Calculated properties

We ran DFT (PBEsol) on Ru3Sb4 (No. 12) (+2.25% uniaxial strain along [010], other dimensions held) and found that its density of states N(E) averaged over approximately EF ± 0.2 eV is 0.581 states/eV per atom, its strain-induced change in total energy is 6.305 meV atom⁻¹ and its uniaxial stress (tension positive) is 4.692 GPa. We ran DFT (PBE) on TiPbO3 (No. 155) (on the lattice of PbSnO3) and found that its average nearest-neighbor distance is 2.121 angstrom and its average distance from the Ti site to its 6 nearest neighbors is 2.070 angstrom. We ran DFT (PBEsol) on AuAg4 (R-3m) and found that its atomic volume is 17 Å³ per atom. When Ge5Si9 (No. 160) (+0.5% biaxial strain in the (10-10) plane) is calculated with GFN1-xTB (tight binding), the calculated band gap is 0.2 eV.